When pyrochlore Ir₂O₇Sm₂ is calculated with DFT-r2SCAN, the shear modulus is 82 GPa and the Young's modulus is 218 GPa.